decomposition of SiI2N(C(CH3)(NCH(CH3)2))(CH(CH3)2)* to iPr-amd* and SiI2* on the Ni/Si termination of NiSi(010) (b < a < c axis convention), iPr-amd: N,N'-diisopropylacetamidinate by optB88-vdW//rev-vdW-DF2 (remark: not checked against measurements) -> ΔrE for separately adsorbed species -1.13 eV
elementary step HCOOH* → COOH* + H* on CO-covered Ir(111) with 7.8 preadsorbed CO per nm², 1.03 nm² cell by r²SCAN+rVV10//rev-vdW-DF2 (remark: not checked against measurements; the layer rearranges into a higher form than its reference, and a lower one may exist) -> ΔrE for separately adsorbed species -0.45 eV
CH3OH* → CH2OH* + H* on Ru(0001) precovered with 1.3 hfac nm⁻², 1.59 nm² cell, hfac: hexafluoroacetylacetonate by optB88-vdW//rev-vdW-DF2 (remark: not checked against measurements) -> ΔrE for separately adsorbed species -0.01 eV
hydroxylated MgO(111), with 13.1 bridging OH per nm², reaction O-H* + O-Mg(EtCp)* → (O)2Mg* + EtCpH (later ligand exchange; following O-H* + Mg(EtCp)2 → O-Mg(EtCp)* + EtCpH; the grafted Mg is bonded to one O and two OH of the surface), 0.91 nm² cell by RPBE//r²SCAN+rVV10 (remark: not checked against measurements) -> energy of reaction including desorption of the gaseous product 1.63 eV